Compound & Space group & System & Method & Remark & Result \\
\hline
TaNbC2 & P-3m1 & - & DFT (PBEsol) & - & formation energy from the elements -0.56 eV atom⁻¹ \\
PbGeC2 & P63mc & - & DFT (PBE) & - & volume per atom 15.4 Å³ per atom \\
NbNI & - & freestanding sheet, bilayer, 0° twist, I atop Nb & PBE+D3(BJ) & - & calculated band gap 0.00 eV \\
CoNiSi2Ge2 & R3m & 4 + 4 superlattice & DFT (PBE) & - & calculated band gap 0.00 eV \\
CoTa2 & Fm-3m & - & DFT (PBE) & doubtful: it includes the strain energy of another functional's geometry & formation energy from the elements 0.27 eV atom⁻¹ \\
Sn2S2SeTe & Pm & - & SevenNet-l3i5 (machine-learned potential) & doubtful: it relaxed to a cell whose proportions differ from the given one's by over 8% & formation energy from the elements -0.29 eV atom⁻¹ \\
Fe2CoNiB4 & Pmc21 & 2 + 2 superlattice & DFT (PBEsol) & - & D_calc 7.363 g/cm³; average nearest-neighbour interatomic distance 1.955 Å; cell length a 3.006 Å; unit-cell parameter b 5.654 Å; c-axis lattice parameter 7.235 Å; mean interatomic distance between cobalt and its 7 nearest neighbouring atoms 2.087 Å \\
TaSTe & - & sheet, two layers, parallel, S over Ta & DFT-LDA & - & density of electronic states g(E) within roughly 0.2 eV on either side of the Fermi level 0.694 states/eV per atom \\